LAK with a full core hole on r2SCAN geometries predicts that an O atom (neighbours Zn at 1.82 Å (which has 4 O), Zn at 1.89 Å (4 O), Zn at 1.91 Å (4 O); 2.63 Å from the defect) at an O vacancy (charge +2; the missing O was bonded to 1 Ga and 2 Zn; nearest metals Zn at 1.9 Å, Ga at 2.4 Å, Zn at 2.5 Å, Ga at 2.8 Å and Zn at 3.6 Å) in amorphous indium gallium zinc oxide with an atomic ratio of In:Ga:Zn = 1:3:6 (1 eV broadening, energy scale calibrated to ZnO's measured peak) (remark: such values missed their lab check; a learned potential made the glass) has an oxygen K-edge absorption peak energy (5th of 5 peaks) of 542.9 eV.
r2SCAN with a full core hole gives an O atom (neighbours Zn at 1.92 Å (which has 4 O), In at 2.09 Å (4 O), In at 2.45 Å (6 O), In at 2.48 Å (5 O); 2.73 Å from the defect) at an O vacancy (charge +2; the missing O was bonded to 2 In and 1 Zn; nearest metals In at 2.2 Å, Zn at 2.3 Å, In at 2.4 Å, Ga at 3.2 Å and In at 3.5 Å) in low-density amorphous InGaZnO₄ (4.75 g/cm³) (1 eV broadening, energy scale calibrated to ZnO's measured peak) (remark: such values missed their lab check; a learned potential made the glass; includes a lasting rearrangement of the glass) an oxygen K-edge absorption peak energy (5th of 5 peaks) of 542.6 eV.